compound & space group & theory & remark & result \\
\hline
Cd$_{5}$Mg$_{2}$S$_{6}$Se & R3m, rhombohedral & GGA-PBEsol & - & ΔE$_{f}$ -0.82 eV per atom \\
Al$_{5}$PAs$_{4}$ & Imm2, orthorhombic & optB88-vdW & without LO-TO splitting & highest phonon wavenumber at q = 0 (without LO–TO splitting) 415 1/cm \\